First-principles data

Task: estimate the LAK on r2SCAN geometries result for a Ga atom (bonded to 5 O; 3.26 Å from the defect) at an O vacancy (charge 0; the missing O was bonded to 3 Ga; nearest metals Ga at 1.5 Å, Ga at 1.6 Å, Ga at 2.1 Å, Ga at 3.3 Å and Ga at 3.4 Å) in amorphous In-Ga mixed oxide with a molar In-to-Ga ratio of 1:5 (remark: such values missed their lab check; a learned potential made the glass).
Answer: quadrupole coupling C_Q of ⁷¹Ga -16.3 MHz

Task: estimate the HSE06 on r2SCAN geometries result for a Ga atom (bonded to 4 O; 2.32 Å from the defect) at interstitial H (charge +1; as a hydroxyl; nearest metals Ga at 2.3 Å, Ga at 2.4 Å, Ga at 2.7 Å, Ga at 2.9 Å and Ga at 3.0 Å) in amorphous Ga-Zn mixed oxide with a molar Ga-to-Zn ratio of 5:1 (remark: such values missed their lab check; a learned potential made the glass).
Answer: quadrupole coupling C_Q of ⁷¹Ga 19.4 MHz

Q: What does LAK on r2SCAN geometries give for a Ga atom (bonded to 4 O; 2.13 Å from the defect) at an O vacancy (charge +2; the missing O was bonded to 2 Ga and 1 Zn; nearest metals Zn at 1.8 Å, Ga at 2.1 Å, Ga at 2.6 Å, Zn at 3.0 Å and Ga at 3.3 Å) in amorphous Ga-Zn mixed oxide with a molar Ga-to-Zn ratio of 2:1 (remark: such values missed their lab check; a learned potential made the glass)?
A: The quadrupole coupling C_Q of ⁷¹Ga is 17.6 MHz.

Q: What does r2SCAN give for a Ga atom (bonded to 5 O; 3.64 Å from the defect) at an O vacancy holding one H (charge +1; as H on metal; the missing O was bonded to 2 Ga and 1 Zn; nearest metals Ga at 1.7 Å, Ga at 2.2 Å, Zn at 2.7 Å, Ga at 2.9 Å and Ga at 3.5 Å) in amorphous 1:4:1 indium-gallium-zinc oxide (remark: such values missed their lab check; a learned potential made the glass)?
A: The quadrupole coupling C_Q of ⁷¹Ga is 17.9 MHz and the field-gradient asymmetry η is 0.80.

Task: estimate the LAK on r2SCAN geometries result for a Ga atom (bonded to 4 O at 1.81 to 1.91 Å) in amorphous In-Ga-Zn oxide (In:Ga:Zn = 2:3:1) (defect-free, quenched sample 4) (remark: such values missed their lab check; a learned potential made the glass; the sign means little, as η is near 1).
Answer: quadrupole coupling C_Q of ⁷¹Ga 15.5 MHz

Q: What does LAK on r2SCAN geometries give for a Ga atom (bonded to 4 O; 3.34 Å from the defect) at interstitial H (charge -1; as a hydroxyl; nearest metals Ga at 2.4 Å, Ga at 2.5 Å, Ga at 2.7 Å, Ga at 3.3 Å and Ga at 3.3 Å) in non-crystalline Ga2O3 (remark: such values missed their lab check; a learned potential made the glass; metals trap two of the electrons; includes a lasting rearrangement of the glass)?
A: The quadrupole coupling C_Q of ⁷¹Ga is -19.2 MHz.

Q: What does LAK on r2SCAN geometries give for a Ga atom (with a share of the trapped electrons; neighbours O at 1.87, 1.89 and 1.91 Å; nearest metal Ga at 2.53 Å; 2.46 Å from the defect) at interstitial H (charge -1; as a hydroxyl; nearest metals Ga at 2.5 Å, Ga at 2.6 Å, In at 2.6 Å, Ga at 2.8 Å and In at 2.8 Å) in amorphous In-Ga mixed oxide with a molar In-to-Ga ratio of 1:2 (remark: such values missed their lab check; a learned potential made the glass; metals trap two of the electrons, and in HSE06 such forms are almost never as stable as charge +1; includes a lasting rearrangement of the glass)?
A: The quadrupole coupling C_Q of ⁷¹Ga is -18.6 MHz and the field-gradient asymmetry η is 0.41.

Q: What does r2SCAN with semicore states give for a Ga atom (bonded to 5 O at 1.85 to 2.33 Å) in amorphous 1:3:2 indium-gallium-zinc oxide (defect-free quenched configuration #8) (remark: such values missed their lab check; a learned potential made the glass)?
A: The quadrupole coupling C_Q of ⁷¹Ga is 11.1 MHz.

Task: estimate the HSE06 on r2SCAN geometries result for a Ga atom (bonded to 5 O; 2.64 Å from the defect) at an O vacancy (charge 0; the missing O was bonded to 2 In and 2 Ga; nearest metals Ga at 1.3 Å, In at 1.9 Å, In at 2.2 Å, Ga at 2.6 Å and Ga at 3.6 Å) in amorphous In-Ga mixed oxide with a molar In-to-Ga ratio of 1:1 (remark: such values missed their lab check; a learned potential made the glass).
Answer: quadrupole coupling C_Q of ⁷¹Ga 23.2 MHz

Task: estimate the LAK on r2SCAN geometries result for a Ga atom (bonded to 4 O at 1.83 to 1.87 Å) in amorphous In-Ga mixed oxide with a molar In-to-Ga ratio of 3:1 (defect-free quenched configuration #6) (remark: such values missed their lab check; a learned potential made the glass).
Answer: quadrupole coupling C_Q of ⁷¹Ga -14.3 MHz